First-principles data

| Crystal | Symmetry | Method | min. optical phonon freq. at Γ (imag. as negative) [cm⁻¹] |
|---|---|---|---|
| Zr2TaSn | Cmcm | PBEsol | 75.73 |